| compound | symmetry | system | functional | remark | result | observed |
|---|---|---|---|---|---|---|
| Co5AlCu | I4mm | - | EAM (force field) | doubtful: it relaxed to a cell whose proportions differ from the given one's by over 8% | elastic modulus C44 74.49 GPa; Voigt-Reuss-Hill Poisson ratio ν_VRH 0.327; polycrystalline longitudinal elastic wave velocity vl 4.926 km s⁻¹; speed of sound (shear waves, polycrystal) 2.497 km s⁻¹; Debye temperature ΘD from the average sound velocity 364.8 K | - |
| SrCd2Pt | Cmcm | - | r2SCAN meta-GGA | - | mean density of states in a window of roughly ±0.2 eV centred on EF 0.458 states/eV per atom | - |
| rock salt NiO | - | spins alternating (111) planes | DFT (PBEsol) | - | calculated band gap 0.73 eV | NiO (Fm-3m): band gap = 4.2 eV (probably from optical gap) |
| KGaSiS4 | C2 | - | LMBJ | doubtful | conduction-band effective mass 2.75 m₀ | - |
| Ba2SrCaSe3S | P1 | - | N12 | - | conduction-band effective mass 0.42 m₀ | - |
| LaAlO3 | Pm-3m | on the lattice of LaFeO3 | r2SCAN meta-GGA | - | average nearest-neighbour interatomic distance 2.107 angstrom; average distance from the Al site to its 6 nearest neighbors 1.946 angstrom | - |
| WGe2 | I4/mmm | +1.2% biaxial strain in the (001) plane | LAK | - | volume 15.6 A^3/atom | - |
| TaCu3Al | Cmcm | - | LAK | doubtful: it includes the strain energy of another functional's geometry | formation enthalpy 0.00 eV/atom | - |
| Si6C5Sn | P3m1 | at 0.5 GPa | HSE06 hybrid DFT | - | mean density of states in a window of roughly ±0.4 eV centred on EF 0.175 states/eV per atom | - |
| chalcopyrite CdGeP2 | I-42d | +2.4% biaxial strain in the (110) plane, other dimensions held | HSE06 hybrid DFT | - | E_onset (α = 10 μm⁻¹) 2.439 eV; optical reflectance for 589 nm light 32.16 %; refractive index at a wavelength of 589 nm 3.607; imaginary part of the refractive index at 589 nm 0.207; refractive index at a wavelength of 193 nm 1.908; imaginary part of the refractive index at 193 nm 2.449 | unstrained CdGeP2 (chalcopyrite, I-42d): refractive index = 3.15 (at 10600 nm) |
| CaFeAs2O6 | R3 | - | HSE06 hybrid DFT | - | net magnetic moment μ 0.40 μB per atom | - |
| Rb4Ta3NbO12 | Im-3m | - | r2SCAN meta-GGA | - | volume 13.2 A^3/atom | - |
| Sc4LiAg3 | P4/mmm | - | DFT (PBEsol) | - | lowest zone-center optical phonon frequency (negative if imaginary) 60.80 cm-1 | - |
| Hf2TiSiO8 | P2/m | - | PET-MAD-S 1.6 (machine-learned potential) | - | volume 10.8 A^3/atom | - |
| Zn2Cd4Se3Te3 | Cm | - | r2SCAN meta-GGA | - | hole effective mass (harmonic mean over directions) 0.222 m₀ | - |
| Ca2TiRh3 | R-3m | - | PBEsol+DMFT | - | largest long-lived d-shell local moment in the paramagnetic state 0.183 Bohr magnetons; max. d-shell μ_inst 1.607 Bohr magnetons; quasiparticle mass renormalization 1.133 | - |
| HfNb6C2N5 | Imm2 | at 16 GPa | r2SCAN+D3(BJ) | - | volume 10.4 A^3/atom | - |
| Ca2CdO3 | Immm | on the lattice of Ca2MgO3 | HSE06 hybrid DFT | - | calculated band gap 4.08 eV | - |
| chalcopyrite AgGaTe2 | - | -0.5% uniaxial strain along [110] | DFT (PBEsol) | - | calculated direct band gap 0.280 eV | unstrained AgGaTe2 (chalcopyrite, I-42d): band gap = 1.32 eV (298 K, direct) |
| Y2VCo2 | Immm | - | r2SCAN meta-GGA | - | mean density of states in a window of roughly ±0.2 eV centred on EF 1.116 states/eV per atom | - |
| AgPb2GaS4 | Pmn21 | - | PET-MAD-S 1.6 (machine-learned potential) | - | formation enthalpy -0.60 eV/atom | - |
| CaPbTi2O6 | P4mm | - | DFT (PBEsol) | - | incompressibility 97 GPa | - |
| C2F6Hg2O6S2 | P-1 | at 3 GPa | rVV10 | doubtful | hole effective mass (harmonic mean over directions) 5.549 m₀ | - |
| Sc2PdZn | Fm-3m | - | r2SCAN meta-GGA | - | volume 18.2 A^3/atom | - |